We ran DFT (r2SCAN) on a Ga atom (bonded to 4 O; 3.49 Å from the defect) at interstitial H (charge -1; as H on metal; nearest metals In at 1.9 Å, In at 2.0 Å, Ga at 2.7 Å, Ga at 2.8 Å and Zn at 3.0 Å) in amorphous InGaZnO4 (cooled at 3 K/ps) (remark: not checked against measurements; a learned potential made the glass; usually not the lowest form at this charge; without the cell's charged background, about 0.2 eV higher per unit of positive charge; with the core hole its sign may differ) and found that its initial-state Ga 1s binding-energy shift (relative to its element's mean in the defect-free film) is -0.34 eV and its initial-state Ga 1s binding-energy shift (relative to the same atom without the defect) is -0.05 eV.